{"compound": "Nb2CrCN2", "space_group": "No. 44", "method": "r2SCAN", "net spin moment [μB/atom]": 0.4}
{"compound": "NiPt5Co10", "space_group": "No. 6", "method": "RPBE", "net spin moment [μB/atom]": 1.3}
{"compound": "ZrCuSiAs-type MnLaAsO", "system": "4 GPa", "method": "optB88-vdW+U", "net spin moment [μB/atom]": 0.0}
{"compound": "Mn3Cd2O8", "space_group": "No. 12", "method": "PBEsol", "net spin moment [μB/atom]": 0.7}
{"compound": "LiCaCoF6", "space_group": "Cc", "method": "r2SCAN", "net spin moment [μB/atom]": 0.4}
{"compound": "NiMnSeTe", "space_group": "No. 156", "system": "in the MnZnSeTe lattice", "method": "PBE", "remark": "doubtful", "net spin moment [μB/atom]": 0.8}
{"compound": "Al7Ag3Gd", "space_group": "No. 167", "method": "PBE+U", "net spin moment [μB/atom]": 0.6}
{"compound": "K2CuF4", "space_group": "C2/m", "method": "PBE", "net spin moment [μB/atom]": 0.1}
{"compound": "Ag2ReCl6", "space_group": "No. 148", "system": "biaxial ε∥ = -2.4%, (0001) plane", "method": "HSE06@PBE", "net spin moment [μB/atom]": 0.3}
{"compound": "cubic Heusler GaMn3", "system": "+4.5% strain applied along the [110] axis", "observed": "GaMn3 (cubic D0_3, Fm-3m): saturation moment per atom 0.133 μB (film, 300 K, on V-buffered MgO, possible atomic disorder)", "method": "PBEsol", "net spin moment [μB/atom]": 0.0}
{"compound": "Mn3Li4O6", "space_group": "No. 1", "method": "r2SCAN", "net spin moment [μB/atom]": 0.0}
{"compound": "CoNiCuAl3", "space_group": "Pm", "system": "-0.75% biaxial strain in the (010) plane", "method": "PBE", "net spin moment [μB/atom]": 0.1}
{"compound": "B2 MnNi", "method": "WC", "net spin moment [μB/atom]": 2.2}
{"compound": "Pd2Co5Ni", "space_group": "No. 156", "system": "biaxial ε∥ = -1.5%, (0001) plane", "method": "PBE", "net spin moment [μB/atom]": 1.1}
{"compound": "Co3Fe", "space_group": "No. 25", "system": "biaxial ε∥ = -0.5%, (001) plane", "method": "TPSS", "net spin moment [μB/atom]": 1.8}
{"compound": "Ru2SrBaO6", "space_group": "No. 123", "method": "PBE", "net spin moment [μB/atom]": 0.4}